First-principles data

a-In-Ga-O (cation ratio In:Ga = 1:2), O atom (bonded to 1 In and 2 Ga; 2.62 Å from the defect) at an O vacancy holding one H (charge +1; as H on metal; the missing O was bonded to 1 In and 2 Ga; nearest metals Ga at 1.7 Å, In at 2.0 Å, Ga at 2.6 Å, Ga at 3.3 Å and In at 3.4 Å) by DFT (r2SCAN) (remark: not checked against measurements; a learned potential made the glass; without the cell's charged background, about 0.2 eV higher per unit of positive charge; with the core hole its sign may differ) => initial-state oxygen 1s core-electron binding energy minus its mean value in the film without defects 0.14 eV, initial-state contribution to the O 1s binding energy shift, referenced to the same atom with no defect present 0.27 eV
a-In-Ga-O (cation ratio In:Ga = 1:5), O atom (bonded to 3 Ga; 2.51 Å from the defect) at an O vacancy holding one H (charge -1; as H on metal; the missing O was bonded to 1 In and 2 Ga; nearest metals Ga at 1.6 Å, In at 1.7 Å, Ga at 2.2 Å, Ga at 3.3 Å and In at 3.4 Å) by DFT (r2SCAN) (remark: not checked against measurements; a learned potential made the glass; metals trap two of the electrons, and in HSE06 such forms are almost never as stable as charge +1; includes a lasting rearrangement of the glass; without the cell's charged background, about 0.2 eV higher per unit of positive charge; with the core hole its sign may differ) => initial-state oxygen 1s core-electron binding energy minus its mean value in the film without defects -0.10 eV, initial-state contribution to the O 1s binding energy shift, referenced to the same atom with no defect present -0.06 eV
a-In-Zn-O (cation ratio In:Zn = 1:5), O atom (neighbours Zn at 1.98 Å (which has 4 O), Zn at 2.00 Å (4 O), In at 2.08 Å (5 O), In at 2.29 Å (6 O)), pristine, quenched model 5 by DFT (r2SCAN) (remark: not checked against measurements; a learned potential made the glass) => initial-state oxygen 1s core-electron binding energy minus its mean value in the film without defects -0.18 eV
In-Ga-Zn oxide (amorphous, 1:2:1 metal atomic ratio), O atom (bonded to 1 In, 2 Ga and 1 Zn; 3.35 Å from the defect) at an O vacancy holding two H (charge +2; as one H on metal and a hydroxyl; the missing O was bonded to 2 In, 1 Ga and 1 Zn; nearest metals Zn at 2.0 Å, In at 2.2 Å, In at 2.3 Å, Ga at 2.5 Å and In at 3.4 Å) by DFT (r2SCAN) (remark: not checked against measurements; a learned potential made the glass; without the cell's charged background, about 0.2 eV higher per unit of positive charge; with the core hole its sign may differ) => initial-state oxygen 1s core-electron binding energy minus its mean value in the film without defects 0.12 eV, initial-state contribution to the O 1s binding energy shift, referenced to the same atom with no defect present 0.03 eV